Compound; Space group; System; Theory; Result
4H-SiC; P63mc; S on C's site next to vanadium (V, which isn't a vacancy) on Si's site, 4H polytype, charge +2, Cs but nearly C3v symmetry, atom: the defect's S, with 3 Si and 1 V as neighbours; DFT (r2SCAN); "on-site force constant along the stiffest axis (all other atoms fixed) 18.9 eV/Å²; on-site force constant along the intermediate principal axis (all other atoms fixed) 18.6 eV/Å²; on-site IFC (softest axis, other atoms fixed) 16.6 eV/Å²"
corundum (aluminium oxide); -; hydrogen–carbon defect pair (H_i–C_O), charge -1, C1 symmetry, atom: the defect's C, with 1 H and 4 Al as neighbours; DFT (r2SCAN); "on-site force constant along the stiffest axis (all other atoms fixed) 46.2 eV/Å²; on-site force constant along the intermediate principal axis (all other atoms fixed) 38.4 eV/Å²; on-site IFC (softest axis, other atoms fixed) 27.4 eV/Å²"
alpha-quartz SiO2; P3221; interstitial H next to interstitial O, charge +1, C1 symmetry, atom: the defect's O, with 1 H and 1 O as neighbours; DFT (r2SCAN); "on-site force constant along the stiffest axis (all other atoms fixed) 46.0 eV/Å²; on-site force constant along the intermediate principal axis (all other atoms fixed) 27.7 eV/Å²; on-site IFC (softest axis, other atoms fixed) 3.88 eV/Å²"
wurtzite aluminum nitride; P63mc; hydrogen–scandium defect pair (H_i–Sc_Al), charge +1, Cs symmetry, atom: the defect's H, with 1 N as neighbours; DFT (r2SCAN); "on-site force constant along the stiffest axis (all other atoms fixed) 37.2 eV/Å²; on-site force constant along the intermediate principal axis (all other atoms fixed) 3.38 eV/Å²; on-site IFC (softest axis, other atoms fixed) 3.19 eV/Å²; H − D isotopic difference in harmonic zero-point vibrational energy (ZPVE) 89 meV"